Calculated properties

At the r²SCAN+rVV10 level, Hf<sub>4</sub>MoS<sub>8</sub>Te<sub>2</sub> [P3m1, no. 156] shows a bulk modulus of 36 GPa.